Simulation summary

HSE06 gives C6H6ClN (chloroaniline) (space group Pnma) a calculated least direct gap of 3.60 eV and a calculated band gap with spin-orbit coupling of 3.60 eV.